organosilicate glass (SiCOH) with one methyl group to each Si (modelled as Si22C22O33H66), one HF molecule, at one cell's lowest site, centred 2.32 Å from the nearest atom of the undisturbed glass, closest contacts H to O 1.62 Å and F to H 2.41 Å, at rest | r2SCAN+rVV10 (remark: the glass is a bond-switching model) | rigid-host harmonic ω_max of the guest: 3380 cm^-1 | 2nd highest harmonic vibrational wavenumber of the guest in the rigid glass: 830 cm^-1 | 3rd highest harmonic frequency from the guest-only partial Hessian: 750 cm^-1 | rigid-host harmonic frequency ω of guest mode 4 (in descending order of frequency): 200 cm^-1 | rigid-host harmonic frequency ω of guest mode 5 (in descending order of frequency): 90 cm^-1 | rigid-host harmonic frequency ω of guest mode 6 (in descending order of frequency): 60 cm^-1
Au interstitial in a-TaN, starting positions at the largest voids, after relaxation, mean over sites | RPBE on r2SCAN geometries (remark: the same calculation in r2SCAN missed its lab check; a learned potential made the glass; a lower path may be missing; single hops understate the barrier to diffusion) | single-hop diffusion barrier, easiest hop: 2.84 eV | solution energy at the transition state of the lowest-barrier hop (bulk Au reference): 3.73 eV
CoSi2(111) (bare, Si-Co-Si termination), Ge atom (in GeH2; bonded to 2 H, and to Co and Si of the surface) of reacted GeH4 (split into GeH2 (on Co and Si) and 2 × H (on Si)), coverage = 0.91/nm2 | PBEsol ΔSCF on r2SCAN+rVV10 geometries (remark: its lab check passed, but had no case like this; a 3p hole stands in for the 3d one; other products may be lower) | Ge 3d5/2 BE (vs. EF, one-point calibration to experiment): 29.64 eV
atomic B on the Ru/Si-terminated CsCl-type RuSi(110) surface, 1.4 B/nm², most stable site | rev-vdW-DF2 (remark: this method missed its lab check on pure metals) | adsorption energy of B relative to gas-phase BH3 − 3/2 H2 (negative = exothermic): -0.10 eV
(OH + H)/Si0.5Ge0.5(100) (Si–OH and Ge–H on each dimer, alternate sides of the row), C atom (in C5H8O2; bonded to H and 2 C) of reacted acetylacetone (enol) (inserted into a surface Ge-Si bond), coverage = 0.82/nm2 | r2SCAN+rVV10 (remark: one random arrangement of the alloy; other products may be lower) | bond distance R(C–H): 1.09 Å | shortest C-C bond distance: 1.35 Å | longest C–C bond: 1.50 Å | z − z(top heavy atom of the adsorbate-free surface): 1.1 Å
cubic gallium(III) arsenide in No. 216, antimony at a substitutional arsenic site at the extrinsic stacking fault on the (111) plane, charge state 0 | r2SCAN (VASP) (remark: not checked against measurements; no larger than its uncertainty) | change in the fault energy per 1% of sites (of the As sites, estimated for a dilute random solution): -0.1 mJ/m²
EtSH adsorbed on chlorinated monoclinic HfO2(-111), with 2.3 terminal Cl and 6.9 bridging Cl per nm², coverage 0.76 per nm², intact | r2SCAN+rVV10 | adsorbate charge state from Bader charge analysis (net charge, electron gain negative): 0.02 e | change in vacuum level on adsorption: -0.09 eV
wurtzite GaN with La on 33.3% of the cation sites, stress-free, one quasi-random Ga32La16N48 cell | r2SCAN+rVV10 | density (ρ): 6.301 g/cm3 | effective IR-active phonon frequency for E ⊥ c: 364 cm^-1 | effective polar phonon frequency parallel to c: 342 cm^-1
O vacancy near the Al2O3/4H-SiC(0001) interface, 2.2 Å into the amorphous Al2O3 from interface 2, the C face, (000-1), of 4H-SiC against Al2O3, at a site bonded to 3 Al, Fermi level at the VBM of 4H-SiC, against O2 molecules | r²SCAN (remark: one site in one model; includes a wider rearrangement of the stack; not checked against measurements) | defect formation energy in charge state +1: 4.95 eV
CH adsorbate layer on Si-terminated PtSi(011), indexed with b < a < c, periodic surface cell of 1.58 square nanometres | RPBE//rev-vdW-DF2 (remark: not checked against measurements; the surface itself rearranges; lies above a mixture of thinner and denser layers in rev-vdW-DF2) | ΔEf per adsorbate at 2.5 nm^-2 vs. CH4(g) and H2(g), mean: 2.23 eV | ΔEf per adsorbate at 5.1 nm^-2 vs. CH4(g) and H2(g), mean: 2.20 eV | ΔEf per adsorbate at 8.9 nm^-2 vs. CH4(g) and H2(g), mean: 2.33 eV
InAs (F-43m) with C on 3.12% of the As sites (5.6×10²⁰ cm⁻³), periodic array of neutral dopants, at the undoped r2SCAN+rVV10 lattice, no spin-orbit coupling | LAK on r2SCAN geometries (remark: the same calculation in HSE06 missed its lab check) | ΔEBM (pristine host, rigid-band model, equal hole density): 0.353 eV | optical effective mass of the undoped host at the same hole concentration in the rigid-band approximation: 0.490 m0 | unscreened plasma frequency ħω_p (rigid-band model of the undoped host, same hole density): 1.25 eV
polar orthorhombic ZrO2 (space group 29) with cation-site Ba at 3.12% and compensating O vacancies on 1.56% of the O sublattice, epitaxially strained to the (001) plane of the polar phase at +2% biaxial strain, in its own lowest-energy orientation, single Zr31BaO63 SQS | r2SCAN+rVV10 | V per cation: 34.90 Å³ | mean of the two in-plane normal stresses (positive in tension): 5.0 GPa
H interstitial in amorphous In-Ga-Zn-O (In:Ga:Zn = 1:3:6), N = 154 atoms, sample 5, EF − E_CBM = 0, with respect to ½H2 | HSE (remark: a learned potential made the glass; not checked against measurements; includes a lasting rearrangement of the glass) | most-stable-site formation energy (charge -1, OH plus two adjacent trapped electrons): 0.37 eV
C14 Laves phase Li2Ca, after r2SCAN structural relaxation | LAK + Boltzmann transport with a constant mean free path (remark: the same calculation in r2SCAN missed its lab check) | Hall carrier density at 295 K from the absolute value of the average Hall coefficient: 11.3 ×10²² cm⁻³ | μ_Hall/ℓ (T = 295 K, MFP ℓ in nm): 0.412 cm²/(V s)
elemental silicon-I, B-vacancy complex, charge 0, Cs symmetry, local vibrational mode: the 2nd highest of 2 | HSE06 at r2SCAN's lattice | harmonic wavenumber for a supercell of 64 lattice sites with single-k-point sampling: 687 cm^-1
zinc-blende indium(III) arsenide, substitutional P on the As site, defect conc. 1E20/cm³, charge 0 | HSE06 (partly with r2SCAN force constants) + T-matrix and Boltzmann transport (remark: the same calculation in r2SCAN missed its lab check) | lattice thermal conductivity κL at 300 K for a boundary mean free path of 20 nm: 3.34 W m-1 K-1 | lattice thermal conductivity κL at 300 K for a boundary mean free path of 100 nm: 7.63 W m-1 K-1 | lattice thermal conductivity κL at 300 K for a boundary mean free path of 1000 nm: 16.3 W m-1 K-1
amorphous Ga-Zn oxide (Ga:Zn = 5:1), Ga atom (with a share of the trapped electrons; neighbours O at 1.83, 1.88 and 1.98 Å; nearest metal Ga at 2.44 Å; 1.7 Å from the defect) at an O vacancy holding one H (charge -1; as H on metal; the missing O was bonded to 3 Ga; nearest metals Ga at 1.5 Å, Ga at 1.7 Å, Ga at 1.9 Å, Ga at 3.3 Å and Ga at 3.5 Å) | r²SCAN (remark: not checked against measurements; a learned potential made the glass; metals trap two of the electrons, and in HSE06 such forms are almost never as stable as charge +1; without the cell's charged background, about 0.2 eV higher per unit of positive charge; with the core hole its sign may differ) | initial-state gallium 1s core-electron binding energy minus its mean value in the film without defects: -0.15 eV | initial-state chemical shift of the Ga 1s XPS binding energy from the same atom's defect-free value: -0.33 eV
Hf0.5Zr0.5O2:Ti (Pca2₁, Ti on 6.25% of cation sites), (001) film under -3% biaxial strain, one quasirandom Hf15Zr15Ti2O64 supercell, lowest of the unconstrained polarization-reversal paths found, 32 f.u. reversed | HSE06 on r2SCAN+rVV10 geometries | calculated band gap (at the transition state): 4.8 eV
SiMe3(NMe2) adsorbed on GaN(0001), with OH on three in four of the top Ga atoms and H2O on the rest, adsorbed as the whole molecule, 0.95 per square nanometre | ωB97M-V//r2SCAN+rVV10 (remark: not checked against measurements; the slab has an unscreened polarization field; the surface is metastable, as it has a lower form; at best metastable, as a reacted form is lower in r2SCAN+rVV10) | adsorption energy E_ads (negative = exothermic): -0.66 eV
amorphous In-Ga-Zn-O (In:Ga:Zn = 1:1:2), Zn atom (bonded to 4 O; 2.66 Å from the defect) at interstitial H (charge -1; as H on metal; nearest metals Zn at 1.7 Å, In at 1.9 Å, Zn at 2.7 Å, Ga at 2.9 Å and Zn at 3.4 Å) | LAK on r2SCAN geometries (remark: such values missed their lab check; a learned potential made the glass; usually not the lowest form at this charge; includes a lasting rearrangement of the glass) | ⁶⁷Zn NQCC (C_Q): 27.4 MHz
[Ga(C3H6NO2)(H2O)4]²⁺(aq), octahedral, singlet, ligand bound by 1 amine N and 1 carboxyl O; ligand, in any protonation state: L-alaninate | B3LYP-D4/C-PCM with no outer waters | gallium–carboxyl oxygen bond length: 1.932 Å | distance from the Ga center to the coordinated amine nitrogen: 2.025 Å | length of the shortest Ga–OH₂ bond: 2.015 Å | longest Ga–O(aqua) distance: 2.047 Å
amorphous indium zinc oxide with an atomic In:Zn ratio of 1:3, O atom (bonded to 2 In and 1 Zn; to 2 In and 2 Zn without the defect; 2.53 Å from the defect) at an O vacancy (charge +2; the missing O was bonded to 2 In and 2 Zn; nearest metals In at 2.2 Å, Zn at 2.5 Å, Zn at 2.5 Å, In at 2.7 Å and In at 3.2 Å) | r²SCAN (remark: such values missed their lab check; a learned potential made the glass) | ¹⁷O quadrupolar coupling constant C_Q: 4.76 MHz | quadrupolar asymmetry parameter ηQ: 0.30
CCHCHC(O)CHC adsorbed on Ru(10-15) | rev-vdW-DF2 (remark: this method missed its lab check) | energy of formation from CH4(g), H2O(g) and H2(g): 5.40 eV
the gas-phase abstraction GeH4 + CH3 → GeH3 + CH4 | transition-state theory with Eckart tunneling on PBE0-D3(BJ)//ωB97X-D3(BJ) | log10 k at 100 °C (high-pressure limit, k in cm³ molecule⁻¹ s⁻¹): -12.5 | log10 k at 200 °C (high-pressure limit, k in cm³ molecule⁻¹ s⁻¹): -12.1 | log10 k at 300 °C (high-pressure limit, k in cm³ molecule⁻¹ s⁻¹): -11.9 | log10 k at 400 °C (high-pressure limit, k in cm³ molecule⁻¹ s⁻¹): -11.7